Computed values

Ta₄Mo₅ [No. 139], substitutional Hf on the Ta site (Hf_{Ta}), 1 out of 12; rev-vdW-DF2 (remark: doubtful: it includes the strain energy of another functional's geometry); energy of substitution 0.38 eV
BPSe₄ [No. 82], neutral Se-on-B antisite defect (Se_{B}), calculated in a cell of 30 atoms; DFT-r2SCAN; average outward relaxation of the first-neighbor shell around the defect 0.498 angstrom; maximum host-atom displacement 0.558 angstrom
Sc₂FePt [No. 123]; r2SCAN+rVV10; electronic density of states near the Fermi level (within about 0.2 eV) 0.203 states/eV per atom
Zr₃Ti₃Sn₂Si [No. 189]; DFT-PBEsol; stiffness matrix element C33 160.6 GPa; stiffness matrix element C44 91.83 GPa; Poisson's ratio from the Hill-averaged bulk and shear moduli 0.266
Ga7P5Sb2 [Cm], Sn substituting for Ga (site 3 of 7), 1 in 21; DFT (LDA) (remark: doubtful: it includes the strain energy of another functional's geometry); energy of substitution 1.26 eV
BaMgGe [No. 129]; DFT-r2SCAN; a 4.675 angstrom; c-axis lattice parameter 7.894 angstrom; volumetric mass density 4.509 g/cm3; nearest-neighbor distance averaged over all atoms 3.051 angstrom; average distance d_avg from Ge to the 4 nearest atoms 2.843 angstrom [observed: a = 4.64, c = 7.92 Å (anti-PbFCl type), density = 4.56 g/cm³ (anti-PbFCl type, from cell volume, X-ray)]
TaSi₃Ge₄ [No. 215]; DFT-r2SCAN; electronic density of states near the Fermi level (within about 0.4 eV) 0.479 states/eV per atom; enthalpy of mixing ΔH_mix from the F4̄3m end members SiGe and TaGe 153.5 meV per atom
SrVNiAs₂ [No. 119]; AM05; electronic density of states near the Fermi level (within about 0.4 eV) 0.573 states/eV per atom; spin polarisation in the vicinity of the Fermi level 41.51 %; largest on-site spin moment 1.244 Bohr magnetons
CaMgCu [No. 129], neutral Ca vacancy (V_{Ca}), calculated in a cell of 48 atoms; optB88-vdW; electronic density of states near the Fermi level (within about 0.4 eV) 0.574 states/eV per atom
Ni₂ZrGe₂ (100) [No. 129], film thickness 7.6 Å; TM; work function φ 4.17 eV
KO₃I (010) [No. 11], film thickness 9.6 Å; HSE06@PBE; calculated electronic band gap 4.63 eV [observed: bulk KO3I (P1): optical gap = 4.02 eV (single crystal, 298 K, optical absorption edge)]
LaAl₂Si₂ [No. 164], neutral Al-on-Si antisite defect (Al_{Si}), calculated in a cell of 45 atoms; DFT-r2SCAN; electronic density of states near the Fermi level (within about 0.4 eV) 0.318 states/eV per atom
FeCoGa [No. 107], neutral Ga-on-Co antisite defect (Ga_{Co}), calculated in a cell of 27 atoms; DFT-HSE06; electronic density of states near the Fermi level (within about 0.4 eV) 0.297 states/eV per atom; spin polarisation in the vicinity of the Fermi level -31.65 %; cell spin magnetic moment 37.9 Bohr magnetons; largest on-site spin moment 3.005 Bohr magnetons
Co₂NiAl₃ (112̄0) [No. 156], film thickness 6.7 Å; DFT-r2SCAN; magnetic moment 0.57 μB/atom
V6WGe [Pm-3]; DFT-HSE06; electronic density of states near the Fermi level (within about 0.4 eV) 0.587 states/eV per atom
Y5S6 [C2/m]; DFT-PBEsol; Debye temperature derived from elastic moduli 396.3 K
SrAg₂In₅ (100) [No. 71], film thickness 11.0 Å; BEEF-vdW; work function φ 4.07 eV
AgBiF₄ (101) [No. 123], film thickness 9.8 Å; DFT-PBEsol; electron affinity 4.18 eV
SnHg₃Se₄ [No. 121], substitutional In on the Hg site (In_{Hg}) (site 2 of 2), 1 out of 12; DFT-PBEsol; energy of substitution -0.17 eV
NdB3O6 [C2/c], (100) surface, 7.9 Å film; DFT-PBEsol; magnetic moment 0.30 μB/atom
MnPtSe₄ [No. 10]; PBEsol+DMFT; largest persistent d-electron local moment in the paramagnet 3.513 Bohr magnetons; largest unscreened (instantaneous) d-shell local moment 3.709 Bohr magnetons
CaAu7 [Fm-3m], neutral Ca vacancy, 32-atom cell; DFT-r2SCAN; average outward relaxation of the first-neighbor shell around the defect -0.082 angstrom; maximum host-atom displacement 0.082 angstrom
TiVCSi [No. 25], neutral interstitial C (Cᵢ), calculated in a cell of 32 atoms; DFT-PBEsol (remark: doubtful: the average over energy may be far from the value at the Fermi level itself, and can even change the other way); electronic density of states near the Fermi level (within about 0.4 eV) 0.585 states/eV per atom
La₃GaO₆ [No. 36], substitutional S on the O site (S_{O}) (site 1 of 4), 1 out of 24; DFT-HSE06; energy of substitution 2.66 eV